First-principles data

According to r2SCAN, amorphous germanium-antimony-selenium (15 at.% Ge, 20 at.% Sb and 65 at.% Se) (remark: a learned potential made the glass) has an ε(0) of 15.5.